Calculated properties

| formula | theory | remark | result |
|---|---|---|---|
| Al(111)/WSi2(001) stack | r2SCAN+rVV10 | - | work of separation 2.49 J/m²; work of adhesion (at most twice the metal's surface energy) 2.06 J/m²; contact angle 0 degrees; spacing 2.12 Å |
| Pna21 ZnGeN2(010) on Pca21 HfO2(210) | r2SCAN+rVV10 | - | work of separation 1.86 J/m²; shortest distance across 1.82 Å; interface dipole 0.61 eV |
| Pnma HfSi(001) on R-3c Al6Ge5(11-20) | r2SCAN+rVV10 | this method failed a lab check: work of separation | work of separation 2.66 J/m² |
| tetragonal TiAlN2(001) [rock salt (100)] deposited on monoclinic Ni3Sn4(001) | r2SCAN+rVV10 | - | work of separation 2.37 J/m²; shortest distance across 2.01 Å; contact potential -2.82 eV |
| Fd-3m Y2Ti2O7(110) on P-4m2 Ga2AsP(100) [zincblende (110)] | r2SCAN+rVV10 | - | work of separation 0.47 J/m²; shortest distance across 1.98 Å; interface dipole -1.78 eV |
| Nb(110)/LiTaO3(10−10) stack | r2SCAN+rVV10 | this method failed a lab check: a work of adhesion's change between two substrates | work of separation 2.07 J/m²; work of adhesion (at most twice the metal's surface energy) 2.07 J/m²; contact angle 100 degrees |
| Nb(110)/HfSi2(111) stack | r2SCAN+rVV10 | this method failed its lab check | work of separation 3.86 J/m²; work of adhesion (at most twice the metal's surface energy) 3.86 J/m²; contact angle 56 degrees |
| I-42d ZnSnP2(110) on P-4m2 InGaP2(112) [zincblende (110)], fit 3 | r2SCAN+rVV10 | - | work of separation 1.85 J/m²; shortest distance across 2.35 Å; interface dipole 0.08 eV |
| Pt3Sn(111) on Si2N2O(110) (sinoite structure) | r2SCAN+rVV10 | this method failed its lab check | work of separation 1.99 J/m²; work of adhesion (at most twice the metal's surface energy) 1.99 J/m² |
| rhombohedral BaNiF6(11-20) deposited on hexagonal Sc2O2S(0001) | r2SCAN+rVV10 | - | work of separation 0.64 J/m²; shortest distance across 2.06 Å; interface dipole 1.20 eV |
| hexagonal SrAg5(0001) deposited on hexagonal WSe2(0001) | r2SCAN+rVV10 | this method failed a lab check: work of separation | work of separation 0.73 J/m² |
| bcc Mo(111) deposited on cubic PrB6(111) | r2SCAN+rVV10 | - | work of separation 2.92 J/m²; shortest distance across 2.04 Å; contact potential -0.05 eV |
| fcc Au(111) deposited on bcc Li(100) | r2SCAN+rVV10 | - | work of separation 2.29 J/m²; shortest distance across 2.46 Å; contact potential 2.25 eV |
| I4/mcm Ta2Ni(211) on Fm-3m Mg2Si(110) | r2SCAN+rVV10 | this method failed a lab check: work of separation | work of separation 3.08 J/m² |
| fluorite-type PtIn2(111) deposited on hexagonal TiB2(0001) | r2SCAN+rVV10 | - | work of separation 3.03 J/m²; shortest distance across 2.71 Å; contact potential -0.63 eV |
| tetragonal CoPt(001) deposited on orthorhombic LaRh(010) | r2SCAN+rVV10 | - | work of separation 2.90 J/m²; shortest distance across 2.78 Å; contact potential 2.36 eV |